{"compound": "Ag3HgAl2", "space_group": "P-6m2", "method": "DFT-r2SCAN", "magnetic moment [μB/atom]": 0.0}
{"compound": "AgAu2TaSe4", "space_group": "P-42m", "method": "r2SCAN+rVV10", "magnetic moment [μB/atom]": 0.0}
{"compound": "As4S5", "space_group": "P21/m", "method": "r2SCAN+rVV10", "magnetic moment [μB/atom]": 0.0}
{"compound": "CaBe11Se12", "space_group": "P-31m", "method": "r2SCANh", "magnetic moment [μB/atom]": 0.0}
{"compound": "Sc2IrCu", "space_group": "Fm-3m", "method": "DFT-r2SCAN", "magnetic moment [μB/atom]": 0.0}
{"compound": "TiWO2(PO4)2", "space_group": "P2_1", "method": "r2SCANh", "magnetic moment [μB/atom]": 0.0}
{"compound": "Ta7MoN8", "space_group": "P-6", "method": "DFT-r2SCAN", "magnetic moment [μB/atom]": 0.0}
{"compound": "ThCr2Si2-type BaRu2As2", "method": "SCAN", "magnetic moment [μB/atom]": 0.0}
{"compound": "B2 RuSi", "method": "r2SCANh", "magnetic moment [μB/atom]": 0.0}
{"compound": "CrPSe3", "space_group": "C2/m", "method": "DFT-r2SCAN", "magnetic moment [μB/atom]": 0.0}
{"compound": "HfTa2N2Se2", "space_group": "P-3m1", "method": "DFT-r2SCAN", "magnetic moment [μB/atom]": 0.0}
{"compound": "GaCrSiO5", "space_group": "Pnma", "method": "DFT-r2SCAN", "magnetic moment [μB/atom]": 0.0}
{"compound": "CuSc3O6", "space_group": "R-3", "method": "DFT-r2SCAN", "magnetic moment [μB/atom]": 0.0}
{"compound": "Ta2CAs2", "space_group": "P-3m1", "method": "DFT-r2SCAN", "magnetic moment [μB/atom]": 0.0}
{"compound": "Sr2NiBON", "space_group": "P4/nmm", "method": "r2SCAN+rVV10", "magnetic moment [μB/atom]": 0.0}
{"compound": "ScHf3W2C6", "space_group": "P3m1", "method": "DFT-r2SCAN", "magnetic moment [μB/atom]": 0.0}